DFT results

Within GGA-PBEsol, a substitutional arsenic impurity at the oxygen site (site 5 of 5) in monoclinic SiO2 (C2, No. 5) (substitution level 1/24) is found to have a length of lattice vector a of 6.862 angstrom, a b-axis length of 7.534 angstrom, a lattice constant c of 6.926 angstrom, an average distance from the dopant site to its 2 nearest neighbors of 2.284 angstrom and a change in cell volume per atom of 0.632 %.